{"formula": "Li2VF6", "sg": "P42/mnm, no. 136", "case": "substitutional Zn impurity at the Li site (Zn_Li), sublattice concentration 1/8", "xc": "WC", "net spin moment of the cell [μB]": 5, "largest spin moment on one atom [μB]": 1.236}
{"formula": "ordered Hf0.5Zr0.5Ga", "sg": "I41md, no. 109", "xc": "MACE-MPA-0 (machine-learned potential)", "volume [Å³ per atom]": 18.9}
{"formula": "Hf2TiVO8", "sg": "Pmmm, no. 47", "case": "neutral Hf-site vacancy (v_Hf) (site 2 of 2), 36-atom cell, μ_i = μ_i(pure element)", "xc": "DFT-PBEsol", "formation energy [eV]": 10.70}
{"formula": "CaZnAsH", "sg": "Cmc21", "xc": "DFT-r2SCAN", "calculated band gap [eV]": 1.28}